Simulation summary

formula; space group; system; method; remark; result
Ga6Te3S2; C2/m; -; r²SCAN; -; electronic density of states near the Fermi level (within about 0.4 eV) 0.320 states/eV per atom
Ti2GaC; R-3m; neutral C interstitial, 64-atom cell; HSE; -; electronic density of states near the Fermi level (within about 0.4 eV) 0.278 states/eV per atom
Y5PtSe4; Fmmm; substitutional S impurity at the Se site (site 1 of 2), 1 in every 12 substituted; GGA-PBEsol; -; electronic density of states near the Fermi level (within about 0.4 eV) 0.540 states/eV per atom
Heusler ScNi2Ga; -; substitutional Ti impurity at the Sc site, 1 in every 8 substituted; TM; -; electronic density of states near the Fermi level (within about 0.4 eV) 0.665 states/eV per atom
Sr2AgCu3P4; P-4m2; neutral Cu-site vacancy (5-fold site), calculated in a cell of 30 atoms; HSE; -; electronic density of states near the Fermi level (within about 0.4 eV) 0.300 states/eV per atom
TiTa2AlC2; P6_3/mmc; -; HSE; -; electronic density of states near the Fermi level (within about 0.4 eV) 0.233 states/eV per atom
MgRhCu2; P4/mmm; neutral Mg vacancy, 32-atom cell; GGA-PBEsol; -; electronic density of states near the Fermi level (within about 0.4 eV) 0.594 states/eV per atom
CdPd3O4; Pm-3n; -; r²SCAN+rVV10; -; electronic density of states near the Fermi level (within about 0.4 eV) 0.173 states/eV per atom
Fr2CuF5; P4/mmm; substitutional O impurity at the F site (5-fold site), O doping level: 5%; r²SCAN+D3(BJ); doubtful: the cells may differ in a second way, such as a distortion that only some of them made, so their differences needn't come from the stated change; "electronic density of states near the Fermi level (within about 0.4 eV) 0.062 states/eV per atom; spin polarization near the Fermi level 38.67 %; M_tot per cell 5 μ_B; largest atomic spin magnetic moment 1.203 μ_B"
SrLaIr4Ge4; P4/mmm; -; r²SCAN; -; electronic density of states near the Fermi level (within about 0.4 eV) 0.352 states/eV per atom
LaHf2Ir2; I4/mmm; -; GGA-PBEsol; -; electronic density of states near the Fermi level (within about 0.4 eV) 0.782 states/eV per atom
MnCr2TeO8; Cmmm; -; GGA-PBEsol; not the ground state; "electronic density of states near the Fermi level (within about 0.4 eV) 0.343 states/eV per atom; spin polarization near the Fermi level 55.24 %; Hill-averaged shear modulus GH 96.33 GPa; Young's modulus (Voigt–Reuss–Hill average) 249.2 GPa; largest atomic spin magnetic moment 2.195 μ_B; Voigt-Reuss-Hill Poisson ratio ν_VRH 0.293"
VPd5As; P4/mmm; neutral Pd-site vacancy (12-fold site), calculated in a cell of 28 atoms; r²SCAN+rVV10; -; "electronic density of states near the Fermi level (within about 0.4 eV) 0.550 states/eV per atom; spin polarization near the Fermi level 50.87 %; largest atomic spin magnetic moment 1.954 μ_B"
Ni2AgTe3; P-3m1; -; HSE12s; -; electronic density of states near the Fermi level (within about 0.4 eV) 0.177 states/eV per atom
SnGe3; R-3m; substitutional Al impurity at the Ge site (site 3 of 3), Al doping level: 16.7%; GGA-PBEsol; -; electronic density of states near the Fermi level (within about 0.4 eV) 0.209 states/eV per atom
CaCr2B6; Immm; substitutional Fe impurity at the Cr site, 1 in every 6 substituted; MS1; doubtful: the average over energy may be far from the value at the Fermi level itself, and can even change the other way; electronic density of states near the Fermi level (within about 0.4 eV) 0.377 states/eV per atom
CoAg2Al2; I4mm; Ga substituting for Al (12-fold site), 1 in 10; HSE; -; "electronic density of states near the Fermi level (within about 0.4 eV) 0.232 states/eV per atom; spin polarization near the Fermi level -20.39 %; M_tot per cell 7.599 μ_B; largest atomic spin magnetic moment 1.686 μ_B"
L10 AuCu; -; -; WC; -; electronic density of states near the Fermi level (within about 0.4 eV) 0.270 states/eV per atom
Hf2RhNiCu2Al2; P-4m2; substitutional Ru impurity at the Rh site, 1 in every 4 substituted; r²SCAN; -; electronic density of states near the Fermi level (within about 0.4 eV) 0.498 states/eV per atom
Cu2SnTe3; Cm; substitutional Ag impurity at the Cu site, 1 in every 10 substituted; HSE12s; -; electronic density of states near the Fermi level (within about 0.4 eV) 0.057 states/eV per atom
SrNi2Si2; I4/mmm; neutral Sr-site vacancy, calculated in a cell of 25 atoms; HISS; -; electronic density of states near the Fermi level (within about 0.4 eV) 0.401 states/eV per atom
Ti2MoC2Si; P-6m2; -; r²SCAN; -; electronic density of states near the Fermi level (within about 0.4 eV) 0.400 states/eV per atom
Cu2HgGeSe2Te2; C2; substitutional I impurity at the Te site, 1 in every 8 substituted; GGA-PBEsol; -; electronic density of states near the Fermi level (within about 0.4 eV) 0.172 states/eV per atom
W2Mo5C7; P-6m2; substitutional Ta impurity at the Mo site (site 1 of 3), Ta doping level: 20%; rev-vdW-DF2; -; electronic density of states near the Fermi level (within about 0.4 eV) 0.285 states/eV per atom
spinel Mg2VO4; -; -; AM05+U; -; "electronic density of states near the Fermi level (within about 0.4 eV) 0.351 states/eV per atom; spin polarization near the Fermi level 100 %; largest atomic spin magnetic moment 1.118 μ_B"
Y2IrAuC; P4/mmm; -; r²SCAN; -; electronic density of states near the Fermi level (within about 0.4 eV) 0.335 states/eV per atom
Ti4RuCoCu2; P4mm; -; r²SCAN; -; "electronic density of states near the Fermi level (within about 0.4 eV) 0.780 states/eV per atom; spin polarization near the Fermi level -5.02 %; largest atomic spin magnetic moment 1.835 μ_B"
TiNbC; R3m; Si substituting for C (site 2 of 2), 1 in 8; mBEEF; -; electronic density of states near the Fermi level (within about 0.4 eV) 0.629 states/eV per atom
rock-salt AmP; -; neutral P on the Am site, calculated in a cell of 32 atoms; LDA; -; "electronic density of states near the Fermi level (within about 0.4 eV) 1.826 states/eV per atom; spin polarization near the Fermi level 95.13 %; M_tot per cell 89.79 μ_B; largest atomic spin magnetic moment 5.699 μ_B"
Ti4CuAl5; P3m1; neutral Al-site vacancy (site 4 of 5), calculated in a cell of 40 atoms; GGA-PBEsol; -; electronic density of states near the Fermi level (within about 0.4 eV) 0.825 states/eV per atom
Hf2Zr2WC5; R3m; substitutional Na impurity at the Hf site (site 2 of 2), 1 in every 6 substituted; HISS; -; electronic density of states near the Fermi level (within about 0.4 eV) 0.258 states/eV per atom
HfNi2Si2; I4/mmm; substitutional Fe impurity at the Si site, 1 in every 10 substituted; r²SCAN; -; "electronic density of states near the Fermi level (within about 0.4 eV) 0.588 states/eV per atom; spin polarization near the Fermi level -6.71 %; M_tot per cell 3.602 μ_B; largest atomic spin magnetic moment 2.813 μ_B"